r²SCAN predicts that cubic Cu₈FeBe₇ in No. 227 (dopants on mutually distant sites) has a near-Fermi-level density of states (DOS, window half-width ≈ 0.4 eV) of 0.332 states/eV per atom, a spin polarization near EF of -24.69 %, a total magnetic moment per cell of 5.535 Bohr magnetons and a largest local spin magnetic moment μ_spin of 2.763 Bohr magnetons.
r2SCAN+D3(BJ)-ATM+SOC predicts that Nb substituting for Ta (site 2 of 2) in HfTi2TaN4 in P3m1 (25% Nb) has a near-Fermi-level density of states (DOS, window half-width ≈ 0.4 eV) of 0.363 states/eV per atom.
MS0 gives B substituting for N in InZr₂N MAX phase (1 of 8 replaced) a near-Fermi-level density of states (DOS, window half-width ≈ 0.4 eV) of 0.374 states/eV per atom.
GGA-PBEsol predicts that γ-MoC in P-6m2 has a near-Fermi-level density of states (DOS, window half-width ≈ 0.4 eV) of 0.224 states/eV per atom, a GH of 262.8 GPa, an aggregate Young's modulus Y (VRH) of 638.7 GPa, a stiffness matrix element C11 of 665.0 GPa, a stiffness matrix element C12 of 217.6 GPa and a stiffness matrix element C13 of 178.8 GPa.
mBEEF gives W substituting for Zr in monoclinic Zr₂HfScN in No. 10 (1 of 12 replaced) a near-Fermi-level density of states (DOS, window half-width ≈ 0.4 eV) of 0.886 states/eV per atom.
HSE predicts that a neutral vacancy on the Hf sublattice (site 1 of 2) in rhombohedral TiNb₂Hf₂C₅ in No. 160 (40-atom simulation cell) has a near-Fermi-level density of states (DOS, window half-width ≈ 0.4 eV) of 0.190 states/eV per atom.
AM05 gives tetragonal ZnPd₂Y₃ in No. 123 a near-Fermi-level density of states (DOS, window half-width ≈ 0.4 eV) of 0.715 states/eV per atom.
rMS-RPBEl predicts that rhombohedral SnPd₄YMg₂ in No. 166 has a near-Fermi-level density of states (DOS, window half-width ≈ 0.4 eV) of 0.332 states/eV per atom.
HSE predicts that hexagonal TaB₂ has a near-Fermi-level density of states (DOS, window half-width ≈ 0.4 eV) of 0.291 states/eV per atom.
GGA-PBEsol predicts that Ge substituting for C (site 1 of 2) in hexagonal InTa₄C₃ in No. 194 (with 5.56% germanium) has a near-Fermi-level density of states (DOS, window half-width ≈ 0.4 eV) of 0.285 states/eV per atom.
rVV10 predicts that a neutral Nb interstitial in NbW3S3Se5 in Pm (24-atom cell) (remark: doubtful: the cells may differ in a second way, such as a distortion that only some of them made, so their differences needn't come from the stated change) has a near-Fermi-level density of states (DOS, window half-width ≈ 0.4 eV) of 0.333 states/eV per atom.
r²SCAN predicts that a neutral vacancy on the La sublattice (next to 2 Al, 2 Bi and 8 La) in tetragonal BiAlLa₆ in No. 123 (32-atom simulation cell) has a near-Fermi-level density of states (DOS, window half-width ≈ 0.4 eV) of 1.186 states/eV per atom.
HSE gives a neutral Ag antisite on the Y site in tetragonal AgPtY₂ in No. 123 (32-atom simulation cell) a near-Fermi-level density of states (DOS, window half-width ≈ 0.4 eV) of 0.531 states/eV per atom.
BEEF-vdW predicts that monoclinic Ag₅Au₇ in No. 12 has a near-Fermi-level density of states (DOS, window half-width ≈ 0.4 eV) of 0.267 states/eV per atom.
r²SCAN gives S substituting for F (6-fold site) in tetragonal TiRbCs₂F₆ in No. 87 (1 of 18 replaced) (remark: doubtful: the run may have ended in a false, metastable or unconverged electronic or spin state) a near-Fermi-level density of states (DOS, window half-width ≈ 0.4 eV) of 0.329 states/eV per atom and a spin polarization near EF of 58.81 %.
vdW-DF gives Sn substituting for Al (next to 10 Al and 3 Co) in hexagonal Al₅Co₂ in No. 194 (1 of 20 replaced) a near-Fermi-level density of states (DOS, window half-width ≈ 0.4 eV) of 0.291 states/eV per atom.